Calculated properties

r²SCAN+D3(BJ) gives triclinic TaVSn₂Se₈ in P1̄, triclinic (remark: doubtful: the cell and its end members may not have kept one structure) an energy of mixing from TaSnSe4 and VSnSe4 in the C2/m structure of -23.21 meV/atom.